* haydeeite (Cl2Cu3H6MgO6): DFT (r2SCAN) longitudinal speed of sound 5.05 km/s, transverse speed of sound 2.87 km/s, Debye temperature 424 K
* δ-CsI3Sn, r2SCAN+rVV10 optimized structure: HLE17 calculated band gap 2.8 eV